First-principles data

PET-MAD-S 1.6 (machine-learned potential) predicts that monoclinic Nb2Mo3 (space group C2/m) has a shear modulus (Hill average) of 67.88 GPa, a Young's modulus (Hill average) of 177.8 GPa, a Poisson's ratio (Hill average) of 0.309, a longitudinal speed of sound in a polycrystal of 5.096 km/s, a transverse speed of sound in a polycrystal of 2.677 km/s and an elastic Debye temperature of 349.4 K. Measurements on Nb0.4Mo0.6 (alloy, bcc, Im-3m) find a Debye temperature of 429 K (calorimetric).

PET-OMat-S (machine-learned potential) gives orthorhombic FeNiSi (space group Cmcm) (remark: not the ground state) a shear modulus (Hill average) of 62.60 GPa, a Young's modulus (Hill average) of 168.8 GPa and a highest zone-centre vibration of the computed cell of 362.8 cm⁻¹.

PET-OMAD-S (machine-learned potential) predicts that hexagonal Hf5Zr (space group P-6m2) has a shear modulus (Hill average) of 45.22 GPa, a Young's modulus (Hill average) of 118.1 GPa, a highest zone-centre vibration of the computed cell of 171.1 cm⁻¹ and an energy of mixing from Zr and Hf in the P6/mmm structure of -7.794 meV/atom.

DFT (PBEsol) predicts that tetragonal GaTe (space group I4/mcm) (remark: doubtful) has a shear modulus (Hill average) of 22.16 GPa, a Young's modulus (Hill average) of 53.96 GPa, an elastic constant C11 of 49.40 GPa, an elastic constant C12 of 19.14 GPa, an elastic constant C13 of 18.50 GPa and an elastic constant C33 of 81.80 GPa.